r2SCAN meta-GGA run on scandium trialuminide in Pm-3m, #221, one Cl atom captured by the Sc monovacancy, Cl coordinated by 12 Al finished: nearest Cl–Al separation = 2.85 angstrom, Cl offset from the closest perfect-lattice Sc position (a vacancy) = 0.00 angstrom
r2SCAN meta-GGA run on AlMo3 in Pm-3n, #223, one Cl atom captured by the Mo monovacancy, Cl coordinated by 3 Al and 6 Mo finished: nearest Cl–Al separation = 2.44 angstrom, nearest Cl–Mo separation = 2.46 angstrom, Cl offset from the closest perfect-lattice Mo position (a vacancy) = 0.73 angstrom
r2SCAN meta-GGA run on Cl substituting for Al at the (211) twin boundary in θ-CuAl2, solute coverage of 2.71 nm⁻² (remark: may include another fault beside the boundary; the solute changed the boundary's structure) finished: shortest Cl-Al contact = 2.38 angstrom, shortest Cl-Cu contact = 2.98 angstrom, Cl solute Bader net charge = -1.07 e, expansion normal to the boundary relative to the clean boundary = 0.21 angstrom
r2SCAN meta-GGA run on AuAl2 in Fm-3m, interstitial Cl, most stable site, Cl next to 4 Al and 1 Au, host Au displaced off the lattice sites finished: nearest Cl–Al separation = 2.54 angstrom, nearest Cl–Au separation = 3.20 angstrom, Cl offset from the closest perfect-lattice Au position (a vacancy) = 0.87 angstrom